Computed values

## W(110) (clean surface), trimethylaluminium adsorbed on a full inhibitor layer of bis(dimethylamino)dimethylsilane (bound by SiMe2(NMe2)2 → SiC4H12N* + C2H6N*; 1.3 per nm²), less one molecule per cell,, 1.48 nm² supercell
transition-state theory on r²SCAN+rVV10 results
remark: not checked against measurements; with estimated vibrations
Arrhenius activation energy of molecular desorption at 250 °C: 2.20 eV
log10 of the pre-exponential for desorption of the adsorbed molecule without reaction, in s⁻¹, at 250 °C: 19.3
decadic logarithm of the molecular desorption rate constant in s⁻¹ at 150 °C: -6.9
decadic logarithm of the molecular desorption rate constant in s⁻¹ at 250 °C: -1.9
decadic logarithm of the molecular desorption rate constant in s⁻¹ at 350 °C: 1.5